Simulation summary

| Formula | Space group | System | Theory | Remark | Result |
|---|---|---|---|---|---|
| interstitial H in amorphous In-Ga-Zn oxide (In:Ga:Zn = 2:2:1) | - | 168-atom sample no. 1, Fermi level at the conduction band minimum, against ½H2 | DD-PBE0 | a learned potential made the glass; not checked against measurements | lowest defect formation energy over all sites, charge state +1 -0.72 eV; formation energy of a hydroxyl with two nearby trapped electrons at the most stable site in charge state -1 0.05 eV |
| CH$_3$OH* dissociation into CH$_2$OH* + H* on the Ir(211) surface at an acac coverage of 1.6 nm⁻² | - | 1.82 nm² cell, acac: acetylacetonate | r²SCAN+rVV10//rev-vdW-DF2 | not checked against measurements; the layer has a lower arrangement that the search missed; the search may have missed a lower arrangement of the layer | ΔE$_{rxn}$ (species adsorbed separately) -0.66 eV |
| decomposition of surface-bound SiH$_4$ to surface-bound SiH$_3$ and H on Si-terminated CoSi$_2$(111) bearing a Cp precoverage of 4.0 per nm² | - | 1.49 nm² cell | harmonic transition-state theory on optB88-vdW//rev-vdW-DF2 | the same calculation in rev-vdW-DF2 missed its lab check on clean surfaces' barriers; the layer has a lower arrangement that the search missed; the barrier may be too high, as the path starts above the reactants' lowest state; the saddle has no imaginary mode on a rigid slab; the layer rearranges into a higher form than its reference, and a lower one may exist; DFT didn't follow the whole path | log10 k$_{fwd}$ (s⁻¹) at 200 °C 6.3; log10 k$_{fwd}$ (s⁻¹) at 300 °C 7.1; log10 k$_{fwd}$ (s⁻¹) at 400 °C 7.7; log10 of the reactive sticking coefficient at 300 °C, neglecting site blocking by the layer -3.9 |
| wurtzite AlN | P63mc | Zn on Al's site next to Zr on Al's site, charge +1, spin 1/2, about Cs symmetry | DFT-HSE06 | - | total net spin on aluminum atoms 0.00 electrons; total net spin on nitrogen atoms 0.95 electrons; total net spin on zinc atoms 0.05 electrons; total net spin on zirconium atoms 0.00 electrons |
| wurtzite ZnO with Cd on 8.33% of the cation sites | - | (0001) film at +3% biaxial strain, one quasi-random Zn44Cd4O48 cell, lowest unconstrained path found for polarization reversal in 48 formula units | DFT-r2SCAN | not checked against measurements | ΔE$_{sw}$ (switching barrier) 45.2 meV per formula unit |
| amorphous In-Ga-Zn oxide (In:Ga:Zn = 1:3:6) | - | O atom (neighbours Ga at 1.84 Å (which has 4 O), Ga at 1.89 Å (4 O), Zn at 2.01 Å (5 O)), defect-free, quenched sample 5 | r²SCAN ΔSCF | not checked against measurements; a learned potential made the glass | ΔE$_B$(O 1s) with respect to the pristine-film O average 0.33 eV |
| bare ZrN(100) | - | ordered monolayer of the amine C18H39N (R-NH2 → RNH2*, R = octadecyl) | r²SCAN+rVV10 on rev-vdW-DF2 geometries | not checked against measurements; a small difference, which magnifies errors | differential reaction energy per molecule from 3.18 to 3.82 molecules/nm² (negative = favorable) -2.6 eV; differential reaction energy per molecule from 3.82 to 4.77 molecules/nm² (negative = favorable) -1.5 eV |
| amorphous gallium zinc oxide with an atomic Ga:Zn ratio of 1:1 | - | O atom (neighbours Ga at 1.90 Å (which has 4 O), Zn at 1.99 Å (3 O), Zn at 2.02 Å (4 O), Zn at 2.12 Å (4 O); 3.71 Å from the defect) at an O vacancy holding one H (charge 0; as H on metal; the missing O was bonded to 2 Ga and 1 Zn; nearest metals Ga at 1.7 Å, Ga at 1.9 Å, Zn at 2.3 Å, Zn at 3.0 Å and Zn at 3.3 Å) | HSE06 on r²SCAN geometries | not checked against measurements; a learned potential made the glass; it may ionize in a larger cell; this form is never the stable one in HSE06 | Fermi contact coupling A$_{iso}$ of ¹⁷O -38.1 MHz; smallest-magnitude ¹⁷O A-tensor principal component -34.1 MHz; intermediate-magnitude ¹⁷O A-tensor principal component -34.2 MHz; oxygen-17 principal hyperfine parameter A of largest magnitude -46.0 MHz |
| the third transition state in the aqueous cleavage of the Ge-O bond of Ge(OGeH3)2(OH)-OGeH3 (a cluster model of GeO2) by H3PO4 | - | 3 further explicit waters, etchant at 1 mol/L, associative path; at this point: Ge-O breaks | ωB97M-V/SMD//B3LYP-D4 | - | WBI(Ge–O_leaving) 0.15; central Ge atomic charge (IAO) 1.73 e; IAO partial charge of the leaving oxygen atom -0.83 e |
| the gas-phase reaction Ge(C5Me5)2 → Ge(C5Me5) + C5Me5 | - | - | a collision-limit estimate on ωB97M-V//PBE0-D3(BJ) | not checked against measurements | common logarithm of an upper bound on the high-pressure-limit rate constant in s⁻¹ at 200 °C -7.1; common logarithm of an upper bound on the high-pressure-limit rate constant in s⁻¹ at 300 °C -2.4; common logarithm of an upper bound on the high-pressure-limit rate constant in s⁻¹ at 400 °C 1.0 |
| H-terminated Si(110) (apart from the reaction site) | - | band of the symmetric Si-H stretch of SiH3 bonded to Si (one mode per cell) at the reacting site after the step Si2H6(g) → SiH3* + SiH3* (at two bonded surface atoms (bare Si and bare Ge)), 1.3 nm² cell | DFT-PBEsol | not checked against measurements; the product may have lower forms; rough, from few k-points | in-plane IR intensity per cell (x + y) 30 km/mol |
| extra Sc atom in porous organosilicate glass (SiCOH) with two methyl groups to three Si | - | charge +1, mean over cells | DD-PBE0 on r²SCAN geometries | not checked against measurements; the glass is a bond-switching model; a lower path may be missing; a saddle is unconfirmed | E$_m$ (10 Å, from lowest-energy site) 3.22 eV |
| CFO* dissociation to CO* + F* at the (100) surface of rhodium | - | - | r²SCAN+rVV10//rev-vdW-DF2 | the same calculation in rev-vdW-DF2 missed its lab check; the saddle is mainly another motion than the bond's breaking | energy barrier for the surface reaction from the adsorbed initial state 0.64 eV |
| a-In$_2$O$_3$ | - | one He atom, at one cell's bottleneck, in a ring of 4 In and 4 O atoms, centred 1.68 Å from the nearest atom of the undisturbed glass, closest contact He to O 2.03 Å | r²SCAN on r²SCAN+rVV10 geometries | not checked against measurements; a learned potential made the glass; a lower path may be missing | permeation activation energy E$_P$ (maximum along the most favorable pathway through the glass, measured from the free gas) 2.07 eV; E$_{TS}$ − E$_{min}$ for diffusion (TS: highest point of the easiest path through the glass, min: lowest-energy site) 1.52 eV |
| beta-Ga$_2$O$_3$ | - | Ga$_{\mathrm{i}}$–N$_{\mathrm{O}}$ center, charge +1, spin 1/2, on the O site with 3 Ga at a mean 1.87 Å, about Cs symmetry, nucleus: O with 4 Ga at 1.89 to 2.18 Å, 3.06 Å from the atom with the most spin | r²SCAN on HSE06 geometries | this charge is never the stable one; in a test radical the isotropic part was over 25% off the all-electron value | ¹⁷O A$_{iso}$ -69.3 MHz; A$_{dip}$(¹⁷O) (A∥ = A$_{iso}$ + 2A_dip) -8.57 MHz |
| reaction ScCp3(g) + 1/2 Si2Cl6(g) + 3 H2(g) → ScSi(s) + 3 CpH(g) + 3 HCl(g) | - | - | r²SCAN+rVV10//rev-vdW-DF2 | this method missed its lab check, putting depositions too far uphill | reaction energy (electronic) 4.14 eV; Gibbs free energy of reaction at 200 °C and 1 bar partial pressure of each gas 2.85 eV; Gibbs free energy of reaction at 300 °C and 1 bar partial pressure of each gas 2.56 eV; Gibbs free energy of reaction at 400 °C and 1 bar partial pressure of each gas 2.28 eV |